First-principles data

When an ordered alloy with boron at a site fraction x = 1/32 on the silicon sublattice of elemental silicon (Si) (Fd-3m) (I-43m Si31B cell, zero net charge, (111)[11-2] shear deformation with all other strains free to relax) is calculated with r²SCAN, the distance between the Si-Si neighbours that the load stretches most (at 0% shear strain) is 2.371 Å, the distance between the Si-Si neighbours that the load stretches most (at 1.4% shear strain) is 2.372 Å, the distance between the Si-Si neighbours that the load stretches most (at 3.5% shear strain) is 2.376 Å, the distance between the Si-Si neighbours that the load stretches most (at 7% shear strain) is 2.384 Å, the distance between the Si-Si neighbours that the load stretches most (at 10.5% shear strain) is 2.393 Å and the distance between the Si-Si neighbours that the load stretches most (at 14% shear strain) is 2.405 Å.